Simulation summary

[GGA-PBEsol] Pb2FeO2F2 in I4/mmm: speed of sound (shear waves, polycrystal) = 2.011 km/s, Debye temperature from elastic constants = 272.9 K
[PET-MAD-S 1.6 (machine-learned potential)] Zn2SnTe2Se2 in P2: speed of sound (shear waves, polycrystal) = 1.973 km/s, Debye temperature from elastic constants = 212.7 K
[PET-OMat-S (machine-learned potential)] Sc6CuAuIn4 in I4/mmm: speed of sound (shear waves, polycrystal) = 2.446 km/s, Debye temperature from elastic constants = 292.3 K
[Stillinger-Weber (force field)] Hg6Se4TeS in Cm: speed of sound (shear waves, polycrystal) = 1.497 km/s, Debye temperature from elastic constants = 163.9 K